DFT results

* Ga atom inserted into amorphous W$_2$N, optimized from starting points in the largest free-volume pockets, avg. over sites: r²SCAN (remark: a learned potential made the glass) Bader effective charge of Ga at the easiest hop's saddle, positive for electron loss 0.40 e, atomic volume of Ga from Bader analysis, saddle point of the easiest hop 13.0 Å³, μ(Ga) at the saddle point, lowest-barrier hop 0.0 μ_B, minimum Ga–neighbour separation at the saddle point of the most facile hop 2.10 Å
* single Rh adatom on bare wurtzite ZnO(10-10): HSE06//r2SCAN+rVV10 (remark: the same calculation in r2SCAN+rVV10 missed its lab check on barriers) E$_a$ for hopping along the fast-diffusion direction 0.130 eV, hopping diffusion barrier E$_{hop}$ along the next-easiest direction after the easiest 0.933 eV
* Si(100)(2×1)-Cl, one Cl atop each dimer atom, etch step (*Si)2SiCl2 → the surface without it + SiCl2(g) (SiCl2 leaving; once the site has reacted with 1 HCl), in-plane supercell area: 1.18 nm2: RPBE//r2SCAN+rVV10 (remark: not checked against measurements; includes the strain of a crowded layer) ΔE$_{rxn}$ (to adsorbed products) 1.58 eV
* gaseous CoF2, name: cobalt difluoride: ωB97M-V without VV10//ωB97X-D3(BJ) permanent dipole moment 0.00 D
* a-InGaZnO (In:Ga:Zn = 5:1:6), O atom (bonded to 4 In; 3.10 Å from the defect) at an O vacancy holding two H (charge +2; as one H on metal and a hydroxyl; the missing O was bonded to 3 In; nearest metals In at 2.0 Å, In at 2.3 Å, In at 2.6 Å, In at 2.9 Å and In at 3.3 Å): r²SCAN (remark: such values missed their lab check; a learned potential made the glass) C_Q(¹⁷O) 1.40 MHz, asymmetry parameter of the nuclear quadrupole interaction 0.87
* amorphous Al2O3 between TiN(001) electrodes with 5.2 more O per nm², Ti atom (bonded to 5 N at 1.93 to 2.15 Å; 2.2 Å from the defect's centre; 0.3 Å into the electrode from the electrode's outer plane) at an O vacancy (1.9 Å into the amorphous Al2O3 from the electrode's outer plane) in a stack: r2SCAN ΔSCF (remark: atoms' shifts narrowly missed their lab check; one small model of the interface; the stack has a lower, rebuilt form) Ti 2p3/2 binding energy relative to the Fermi level, calibrated to one measured line 455.34 eV, Ti 2p core-electron binding energy (CEBE) minus its mean inside the electrode without the defect 0.31 eV
* Ge-I, $\mathrm{Hf_{i}}$, in the lowest-lying minimum on its diffusion path: PBEsol (remark: the same calculation in r2SCAN missed its lab check) defect relaxation volume in charge state +2 at E$_F$ = E$_{VBM}$ 26.0 Å³, V$_{rel}$ (q = +2, E$_F$ = CBM) 40.1 Å³
* bare Mo(110), reaction SiH3(NiPr2) → SiH2(NiPr2)* + H* (SiH3(NiPr2) = (diisopropylamino)silane), 1.12 nm² cell, gas at 10 Pa: transition-state theory on rev-vdW-DF2//r2SCAN+rVV10 (remark: this method missed its lab check on sticking probabilities; an upper limit; no saddle was found) log10 of the reaction probability at 250 °C 0.0
* Mo$_3$Si in Pm$\bar{3}$n, disorder due to antisite defects, LRO parameter 0.50, ordered = 1, random = 0, no phonons, orientation-averaged: PBEsol + Kubo-Greenwood (remark: not checked against measurements) ρ$_{res}$ 101 μΩ·cm
* process SbH(g) + e⁻ → Sb⁺(g) + H(g) + 2e⁻: B2GP-PLYP-D3(BJ)//ωB97X-D3(BJ) (remark: not checked against measurements; an atom's spin-orbit lowering may be too small) thermodynamic energy threshold E$_{thr}$ at 0 K 11.02 eV
* Br in place of one Al atom 2.8 Å below the Al-terminated RuAl(100) surface: rev-vdW-DF2 signed vertical distance of Br above the clean slab's top atoms -2.95 Å, displacement Δr of Br from its nominal lattice site 0.13 Å, r(Br–nearest Ru) 2.49 Å, r(Br–nearest Al) 2.93 Å, net Bader charge of Br -0.20 e, Δr$_{max}$ (host atoms) 0.09 Å
* H$_2$* → 2 H* on Ni/Si-terminated NiSi(111): r2SCAN+rVV10//rev-vdW-DF2 (remark: the same calculation in rev-vdW-DF2 missed its lab check) activation energy from the adsorbed reactant 0.09 eV, E$_a$,app (from the gas-phase reactant) 0.03 eV
* gaseous Si(OMe)3(O2CH), name: (formato)trimethoxysilane: PBE0-D3(BJ)//ωB97X-D3(BJ) (remark: not checked against measurements; the ion is at best metastable) adiabatic electron affinity (EA_a) -0.30 eV, vertical photodetachment energy of the anion 2.09 eV
* amorphous HfO2 with 6.7 OH per nm², reaction [C2H5S]* + HfCp(NMe2)3 → NMe2* + [C2H5S]Hf(C5H5)(NMe2)2 (HfCp(NMe2)3 = (cyclopentadienyl)tris(dimethylamido)hafnium) at a full inhibitor layer of ethanethiol (bound by EtSH + OH* → C2H5S* + H2O; 3.3 per nm²), 1.19 nm² cell: HSE06-D3(BJ)//r2SCAN+rVV10 (remark: not checked against measurements; one patch of a glass that a learned potential made) ΔE$_{rxn}$ (separated reactants → adsorbed products) -0.68 eV
* TiSi$_2$ in Fddd, $\mathrm{W_{Si}}$, a < b < c: r²SCAN ΔV$_{rel}$, 192-site supercell 5.7 Å³, d$_{min}$(defect–Ti) 2.58 Å, off-centre displacement of the W defect atom from its site 0.23 Å, net atomic charge of the W defect atom from Bader analysis -0.28 e
* 4H-SiC, $\mathrm{N_{C}}$–$\mathrm{V_{Si}}$ pair, 4H polytype, C(h) and Si(k) sites, q = 0, S = 3/2, symmetry ~Cs: PBEsol on HSE06 geometries (remark: such values missed their lab check; a state with opposed spins is lower; not HSE06's ground state; not corrected for spin contamination; values under 150 MHz may be the supercell's) D$_{SS}$ 984 MHz, spin-spin ZFS parameter abs(E$_{SS}$) 49 MHz